{"compound": "the reaction [CH3][N]1[SiH]2[N]([CH3])[C]12[CH3]* → [CH3][N]1[Si]2[N]([CH3])[C]12[CH3]* + H* on Co(0001)", "method": "harmonic transition-state theory on RPBE//rev-vdW-DF2", "remark": "it probably has a faster way to split", "300 °C reverse rate constant per site at unit coverages, log10(k/s⁻¹)": 10.7, "log10 of the reaction probability per gas-surface collision at 300 °C": 0.0}
{"compound": "elementary step Al(CH₃)₃I* → Al(CH₃)₂I* + CH₃* over Al/Cu-terminated CuAl₂(101) (θ phase)", "method": "harmonic transition-state theory on rev-vdW-DF2", "remark": "this method missed its lab check on barriers; an adsorbate has partly split", "300 °C reverse rate constant per site at unit coverages, log10(k/s⁻¹)": 1.9}
{"compound": "CH₃CH₂I* dissociation into CH₂CH₂I* + H* on the Ir(111) surface at an acac coverage of 3.1 nm⁻²", "system": "1.61 nm² cell, acac: acetylacetonate", "method": "harmonic transition-state theory on optB88-vdW//rev-vdW-DF2", "remark": "the same calculation in rev-vdW-DF2 missed its lab check on clean surfaces' barriers; the layer rearranges into a higher form than its reference, and a lower one may exist; an adsorbed state may be short-lived; the layer rearranges into a lower form than its reference; the layer has a lower arrangement that the search missed; the barrier may be too high, as the path starts above the reactants' lowest state; the search may have missed a lower arrangement of the layer", "300 °C reverse rate constant per site at unit coverages, log10(k/s⁻¹)": 1.6}
{"compound": "Cl transfer to the surface (SiH₃Cl* → SiH₃* + Cl*) on the Si-terminated TaSi₂(101̄2) slab with a preadsorbed Br layer of 7.9 atoms nm⁻²", "system": "1.53 nm² cell", "method": "harmonic transition-state theory on rev-vdW-DF2", "remark": "this method missed its lab check on clean surfaces' barriers; the surface itself rearranges; the layer rearranges into a lower form than its reference; an adsorbed state may be short-lived; the layer has a lower arrangement that the search missed; the layer rearranges into a higher form than its reference, and a lower one may exist; may include a further rebuilding of the surface", "300 °C reverse rate constant per site at unit coverages, log10(k/s⁻¹)": 7.1}
{"compound": "surface step SiI₃OCH(CH₃)₂* → CH₃CH(CH₃)O* + SiI₃* on silicon/titanium-terminated C54-TiSi₂(131), cell axes a < b < c", "method": "harmonic transition-state theory on optB88-vdW//rev-vdW-DF2", "remark": "the same calculation in rev-vdW-DF2 missed its lab check on barriers; it probably has a faster way to split", "300 °C reverse rate constant per site at unit coverages, log10(k/s⁻¹)": -0.3, "log10 of the reaction probability per gas-surface collision at 300 °C": 0.0}
{"compound": "reaction H2O* + O* → 2 OH* on Ru/Si-terminated CsCl-type RuSi(110) precovered with 14.4 Si per nm²", "system": "0.97 nm² cell", "method": "harmonic transition-state theory on RPBE//rev-vdW-DF2", "remark": "the surface itself rearranges; an adsorbed state may be short-lived", "300 °C reverse rate constant per site at unit coverages, log10(k/s⁻¹)": 1.7}
{"compound": "reaction [CH3][N]1[SiH]2[N]([CH3])[C]12[CH3]* → cyclo[C(CH3)(NCH3)N(CH3)SiH]* on Ni/Si-terminated NiSi(010) (axes b < a < c)", "method": "harmonic transition-state theory on rev-vdW-DF2", "remark": "this method missed its lab check on barriers; it probably has a faster way to split; further bonds break past the saddle", "base-10 logarithm of the reverse reaction rate constant in s⁻¹ at 300 °C": 13.1, "log10 of the reaction probability per gas-surface collision at 300 °C": 0.0}
{"compound": "the reaction SiH3Cl* → SiH2Cl* + H* on Si-terminated NbSi2(10-12) precovered with 6.5 Br per nm²", "system": "1.53 nm² cell", "method": "harmonic transition-state theory on RPBE//rev-vdW-DF2", "remark": "the surface itself rearranges; the layer rearranges into a higher form than its reference, and a lower one may exist; getting through the layer probably has a higher barrier", "300 °C reverse rate constant per site at unit coverages, log10(k/s⁻¹)": 6.8, "log₁₀ of the reaction probability per gas-surface collision at 300 °C, without blocking by the layer": -17.9}
{"compound": "elementary step Si₃H₈* → SiH₃SiH₂SiH₂* + H* on δ-phase Ni₂Si(100) in the b < a < c axis setting (Ni termination) with Cl pre-adsorbed at 5.7 per nm²", "system": "1.05 nm² cell", "method": "harmonic transition-state theory on optB88-vdW//rev-vdW-DF2", "remark": "the same calculation in rev-vdW-DF2 missed its lab check on clean surfaces' barriers; an adsorbate has partly split", "300 °C reverse rate constant per site at unit coverages, log10(k/s⁻¹)": 5.2}
{"compound": "Rh(100) surface reaction between an adsorbed hfac ligand and CH₃OH* that produces H(hfac)* and CH₃O*", "system": "Hhfac: hexafluoroacetylacetone (enol), hfac: hexafluoroacetylacetonate", "method": "harmonic transition-state theory on r2SCAN+rVV10//rev-vdW-DF2", "remark": "the same calculation in rev-vdW-DF2 missed its lab check on barriers", "300 °C reverse rate constant per site at unit coverages, log10(k/s⁻¹)": 10.6}
{"compound": "SiHBr₃* → SiBr₃* + H* on the Si-terminated Mo₅Si₃(110) surface", "method": "harmonic transition-state theory on RPBE//rev-vdW-DF2", "remark": "the saddle is mainly another motion than the bond's breaking", "300 °C reverse rate constant per site at unit coverages, log10(k/s⁻¹)": 6.5, "log10 of the reaction probability per gas-surface collision at 300 °C": -8.9}
{"compound": "the reaction Ir(CH2CHCH2)(CH2CCH2)* → Ir(CH2CHCH2)* + CH2CCH2* on Si-terminated IrSi(011) (axes b < a < c) precovered with 15.3 Si per nm²", "system": "1.57 nm² cell", "method": "harmonic transition-state theory on RPBE//rev-vdW-DF2", "remark": "the surface itself rearranges; an adsorbed state may be short-lived; the saddle has no imaginary mode on a rigid slab; the layer is metastable; the saddle is mainly another motion than the bond's breaking", "300 °C reverse rate constant per site at unit coverages, log10(k/s⁻¹)": -6.0}
{"compound": "reaction Ti(NH3)CpCl3* → TiCpCl3* + NH3* on N/Ti-terminated TiN(100)", "method": "harmonic transition-state theory on RPBE//rev-vdW-DF2", "remark": "an adsorbed state has a lower form, perhaps behind a barrier", "300 °C reverse rate constant per site at unit coverages, log10(k/s⁻¹)": 6.6}
{"compound": "the reaction Si3H8* → SiH3SiH2SiH2* + H* on Si-terminated Mo3Si(110) precovered with 3.0 CO per nm²", "system": "1.35 nm² cell", "method": "harmonic transition-state theory on optB88-vdW//rev-vdW-DF2", "remark": "the same calculation in rev-vdW-DF2 missed its lab check on clean surfaces' barriers", "300 °C reverse rate constant per site at unit coverages, log10(k/s⁻¹)": 12.7, "log₁₀ of the reaction probability per gas-surface collision at 300 °C, without blocking by the layer": 0.0}
{"compound": "Ru(PF₃)₃(ads) → Ru(PF₃)₂(ads) + PF₃(ads) on mixed-terminated (Al/Ru) RuAl(110)", "method": "harmonic transition-state theory on r2SCAN+rVV10//rev-vdW-DF2", "remark": "the same calculation in rev-vdW-DF2 missed its lab check on barriers; a pose with a barely broken bond is lower; the slab's lower magnetic state isn't used", "300 °C reverse rate constant per site at unit coverages, log10(k/s⁻¹)": 4.8}
{"compound": "reaction Ru(cymene)(tmm)* → Ru(cyclo[C(C(CH3)2)CHCHC(CH3)CHCH])(tmm)* + H* on Ru(0001)", "system": "cymene: p-cymene, tmm: trimethylenemethane", "method": "harmonic transition-state theory on rev-vdW-DF2", "remark": "this method missed its lab check on barriers; an adsorbate's ring lies on the surface, and has nearly left its metal", "300 °C reverse rate constant per site at unit coverages, log10(k/s⁻¹)": -16.1}
{"compound": "formation of CHC* and H* from C₂H₂* on the Al/Rh-terminated RhAl(110) slab with Al preadsorbed at an areal density of 15.8 nm⁻²", "system": "1.01 nm² cell", "method": "harmonic transition-state theory on r2SCAN+rVV10//rev-vdW-DF2", "remark": "the same calculation in rev-vdW-DF2 missed its lab check on clean surfaces' barriers; the surface itself rearranges; an adsorbed state may be short-lived", "300 °C reverse rate constant per site at unit coverages, log10(k/s⁻¹)": 7.8}
{"compound": "reaction SiH2Cl2* → SiH2Cl* + Cl* on Si-terminated PtSi(011) (axes b < a < c) precovered with 3.8 CH2CHCH2 per nm²", "system": "1.58 nm² cell", "method": "harmonic transition-state theory on RPBE//rev-vdW-DF2", "remark": "the barrier may be too high, as the path starts above the reactants' lowest state; the layer rearranges into a higher form than its reference, and a lower one may exist", "300 °C reverse rate constant per site at unit coverages, log10(k/s⁻¹)": -2.9, "log₁₀ of the reaction probability per gas-surface collision at 300 °C, without blocking by the layer": -19.9}
{"compound": "breakdown of Mo(C₆H₆)₂* into Mo(C₆H₆)* and C₆H₆* on an Mo(110) surface carrying a preadsorbed O layer of 11.4 atoms per nm²", "system": "1.75 nm² cell", "method": "harmonic transition-state theory on r2SCAN+rVV10//rev-vdW-DF2", "remark": "the same calculation in rev-vdW-DF2 missed its lab check on clean surfaces' barriers; the layer rearranges into a higher form than its reference, and a lower one may exist; the layer has a lower arrangement that the search missed; the path may rise further; only an estimate, as no saddle converged", "300 °C reverse rate constant per site at unit coverages, log10(k/s⁻¹)": -2.5}
{"compound": "the reaction SiH2Cl2* → SiH2Cl* + Cl* on Si-terminated MnP-type RhSi(011) (axes b < a < c) precovered with 12.6 Si per nm²", "system": "1.58 nm² cell", "method": "harmonic transition-state theory on rev-vdW-DF2", "remark": "this method missed its lab check on clean surfaces' barriers; the surface itself rearranges; the search may have missed a lower arrangement of the layer", "300 °C reverse rate constant per site at unit coverages, log10(k/s⁻¹)": 0.7}
{"compound": "reaction Br2* → 2 Br* on Al-terminated γ-TiAl(110)", "method": "harmonic transition-state theory on RPBE//rev-vdW-DF2", "remark": "no saddle, as the path falls straight to the products; a reactant or product has no intact minimum", "300 °C reverse rate constant per site at unit coverages, log10(k/s⁻¹)": -5.8}
{"compound": "reaction Sc(MeCp)3* + H* → Sc(MeCp)2* + MeCpH* on Sc/Si-terminated ScSi(010) (axes c < a < b)", "system": "MeCpH: 1-methylcyclopentadiene", "method": "harmonic transition-state theory on RPBE//rev-vdW-DF2", "remark": "the saddle is only one stage's, and another may be higher; DFT didn't follow the whole path", "300 °C reverse rate constant per site at unit coverages, log10(k/s⁻¹)": 2.8}
{"compound": "Si₂H₆* + Br* → SiH₃SiH₂* + HBr* on Si-terminated tetragonal MoSi₂(112) at a precoverage of 6.5 Br/nm²", "system": "1.24 nm² cell", "method": "harmonic transition-state theory on optB88-vdW//rev-vdW-DF2", "remark": "the same calculation in rev-vdW-DF2 missed its lab check on clean surfaces' barriers; the surface itself rearranges; the layer rearranges into a higher form than its reference, and a lower one may exist; the layer has a lower arrangement that the search missed; the barrier may be too high, as the path starts above the reactants' lowest state", "300 °C reverse rate constant per site at unit coverages, log10(k/s⁻¹)": 0.6}
{"compound": "Si₃H₈(ads) → SiH₃SiH₂(ads) + SiH₃(ads) on the Si-terminated (111) surface of NiSi₂ at a PF₃ precoverage of 1.7 nm⁻²", "system": "1.15 nm² cell", "method": "harmonic transition-state theory on rev-vdW-DF2", "remark": "this method missed its lab check on clean surfaces' barriers; an adsorbed state may be short-lived; only an estimate, as no saddle converged", "300 °C reverse rate constant per site at unit coverages, log10(k/s⁻¹)": -4.9}